Calculated properties

YTlSeTe (11-20) surface (P-6m2, No. 187), d_slab = 4.2 Å; PBEsol; surface energy γ: 0.44 J/m²
ordered PbSe0.5Te0.5 (P4/nmm, No. 129); r2SCAN; formation enthalpy: -0.57 eV per atom
Sc4C2F (11-20) surface (R-3m, No. 166), d_slab = 6.6 Å; PBEsol; calculated electronic band gap: 0.00 eV
NaCrF6 (001) surface (Fm-3m, No. 225), d_slab = 12.2 Å; r2SCAN; average nearest-neighbour interatomic distance: 1.819 angstrom; slab thickness between the outermost nuclei: 11.67 angstrom; minimum nearest-neighbour distance: 1.713 angstrom
ReCr2O6 (P42/mnm), (100) surface, 9.0 Å film; TASK; magnetic moment per atom: 0.78 μB per atom
MnFe2Co8Ni (010) surface (Cmm2, No. 35), d_slab = 10.5 Å; HSE06; mean density of states in a window of roughly ±0.2 eV centred on E_F: 0.260 states/eV per atom; spin polarisation of the electronic states near the Fermi level: -26.92 %; maximum local spin moment: 3.780 Bohr magnetons
RuNi4 (110) surface (I4/m, No. 87), d_slab = 4.0 Å; r2SCAN; work function φ: 4.60 eV
HgZn4SeTe4 (R3m); HSE06; V/N: 29.0 Å³ per atom
NpSeO5 (P2_1/m, No. 11), two-dimensional (2D) nanosheet, 1 monolayer; r2SCAN+D3(BJ) (remark: doubtful); cleaving energy: 0.41 J/m²
Sb2AsS2 (C2/m, No. 12), Zn-on-S substitution (Zn_{S}) (3-fold site), 8.33% Zn substitution; HISS+SOC; calculated width of the largest electronic gap close to E_F: 0.580 eV; calculated energy of the lowest unoccupied state relative to the highest occupied state: 0.580 eV
terlinguaite (Hg2OCl), neutral O monovacancy (V_{O}), relative to the pure elements, supercell of 32 atoms; MACE-MPA-0 (machine-learned potential); defect formation energy: 1.48 eV
BaMoF6 (11-20) surface (R-3m, No. 166), d_slab = 7.5 Å; HISS; electron affinity: 4.18 eV
Mg2SeI2, Sb substituting for Se in a sheet, 1 in 7; PBEsol; electron affinity: 5.11 eV
ScGeSbTe4 (P1, No. 1), neutral Te monovacancy (V_{Te}) (next to 2 Ge and 3 Sb), relative to the pure elements, supercell of 28 atoms; r2SCAN (remark: doubtful: it includes the strain energy of another functional's geometry); defect formation energy: 1.17 eV
Sc2Zn3In3 (Pmmm, No. 47), Nb-on-Sc substitution (Nb_{Sc}), 25% Nb substitution; r2SCAN+SOC; mean density of states in a window of roughly ±0.4 eV centred on E_F: 0.345 states/eV per atom
SrCaSi (P31m), Ga substituting for Si (next to 6 Ca and 3 Sr), 1 in 9; r2SCAN (remark: doubtful: the moment doesn't fit the electron count, so bands are partly filled on this k-mesh); net spin magnetisation per cell: 0.750 Bohr magnetons; maximum local spin moment: 0.061 Bohr magnetons
Cs2TeI4 (I4/mmm), neutral Te vacancy, 28-atom cell; r2SCAN; mean outward relaxation of the nearest neighbours around the defect: 0.044 angstrom; maximum atomic displacement in the host lattice: 0.189 angstrom
Ba2MgS2I2 (I4/mmm, No. 139); r2SCAN; m_e*: 0.51 m₀
NaLaSe2 (11-20) surface (R-3m, No. 166), d_slab = 13.0 Å; HSE06; surface energy γ: 0.69 J/m²
ordered Mg0.2Cd0.2Zn0.6Te (100) surface (Imm2, No. 44), d_slab = 8.8 Å; PET-MAD-S 1.6 (machine-learned potential); surface energy γ: 0.34 J/m²
Ta3FeIr4 (Cmmm, No. 65); PBEsol; mean density of states in a window of roughly ±0.4 eV centred on E_F: 0.707 states/eV per atom; spin polarisation of the electronic states near the Fermi level: -0.85 %; maximum local spin moment: 1.122 Bohr magnetons
CaFeO2Cl (100) surface (C2/m, No. 12), d_slab = 14.1 Å; r2SCAN (remark: not the ground state); magnetic moment per atom: 0.87 μB per atom
Ag5Al2 (R-3m), (0001) surface, 15.8 Å film; PBEsol; mean density of states in a window of roughly ±0.2 eV centred on E_F: 0.289 states/eV per atom
Ir2CoNiAl4 (P4/mmm, No. 123), neutral O interstitial (O_{i}), 32 atoms/cell; r2SCAN; maximum atomic displacement in the host lattice: 0.468 angstrom
ZrSnS4 (P21), (100) surface, 6.2 Å film; HSE12; E_vac − E_VBM: 7.57 eV
Ta2CSb2 (R-3m, No. 166), two-dimensional (2D) nanosheet, thickness of 3 layers; MS-B86bl (remark: doubtful); work function φ: 4.35 eV
Pt2Al (Pnma, No. 62), Sn-on-Pt substitution (Sn_{Pt}) (site 1 of 2), site fraction 1/16; r2SCAN-L; mean density of states in a window of roughly ±0.4 eV centred on E_F: 0.301 states/eV per atom
Cs4TeHI (I4mm); r2SCAN; calculated electronic band gap: 2.48 eV
HfB2 (P-3m1, No. 164); PBEsol; length of lattice vector a: 3.127 angstrom; unit cell dimension c: 3.448 angstrom
Au5BiS4 (P-1, No. 2), P-on-S substitution (P_{S}) (2-fold site), site fraction 1/12; r2SCAN; length of lattice vector a: 4.312 angstrom; b-axis lattice constant: 7.759 angstrom; unit cell dimension c: 7.678 angstrom; average distance from the dopant site to its 2 nearest neighbors: 2.287 angstrom; volume change per atom: 1.208 %
BeZnSn2As4 (I-4, No. 82); PBEsol; elastic tensor component C13: 46.53 GPa; elastic tensor component C33: 100.6 GPa; elastic tensor component C44: 47.70 GPa; Poisson's ratio (Voigt–Reuss–Hill average): 0.256; polycrystalline longitudinal sound velocity: 4.582 km/s; polycrystalline transverse sound velocity: 2.623 km/s
YTi2Pd9 (P4/mmm, No. 123), Cu-on-Pd substitution (Cu_{Pd}) (site 4 of 4), site fraction 1/18; r2SCAN; mean density of states in a window of roughly ±0.4 eV centred on E_F: 0.278 states/eV per atom